Task: estimate the HSE06 result for Y on the Al site next to an Al vacancy in AlN (charge 0, spin 3/2, about Cs symmetry, nucleus: Al with 4 N at 1.87 to 1.88 Å, 1.88 Å from the atom with the most spin, mean of 2 alike) (remark: the isotropic part lacks core polarization).
Answer: a_iso(²⁷Al) -9.47 MHz and ²⁷Al anisotropic hyperfine constant b (A∥ = a + 2b) 0.39 MHz